First-principles data

The reaction Al-O + HF → Al-F + H-O of one molecule with one Al-O bond in LaAlO$_3$ glass (FS, typical bond of 1.79 Å, Al bonded to 4 O, leaving O to 2 Al and 1 La at 93° and 126° to it) was studied in r2SCAN+rVV10 (remark: a learned potential made the glass; other bonds change too; the molecule falls apart with no barrier; the attacked bond doesn't fully break), where its QTAIM charge of the attacked Al center equals 2.50 e, its partial charge (Bader) on the leaving O equals -1.53 e, its QTAIM charge of the molecule's F atom equals -0.88 e and its transferred-H Bader charge equals 0.65 e.
Within r2SCAN+rVV10, the reaction Al-O + HCl → Al-Cl + H-O of one molecule with one Al-O bond in Al$_3$O$_3$N glass (at one 1.83 Å bond picked as typical, with the attacked Al bonded to 4 O and 1 N, and the leaving O to 3 Al at angles of 114° and 129° to the bond, in the product) (remark: a learned potential made the glass; other bonds change too; the molecule falls apart with no barrier; the attacked bond doesn't fully break) is found to have a QTAIM charge of the attacked Al center of 2.48 e, a partial charge (Bader) on the leaving O of -1.56 e, a QTAIM charge of the molecule's Cl atom of -0.86 e and a transferred-H Bader charge of 0.64 e.
Within r2SCAN+rVV10, the reaction Al-O + HCl → Al-Cl + H-O of one molecule with one Al-O bond in Zr$_2$Al$_2$O$_7$ glass (FS, typical bond of 1.81 Å, Al bonded to 5 O, leaving O to 1 Al and 2 Zr at 101° and 125° to it) (remark: a learned potential made the glass; other bonds change too; the molecule falls apart with no barrier; the attacked bond doesn't fully break) is found to have a QTAIM charge of the attacked Al center of 2.51 e, a partial charge (Bader) on the leaving O of -1.38 e, a QTAIM charge of the molecule's Cl atom of -0.86 e and a transferred-H Bader charge of 0.62 e.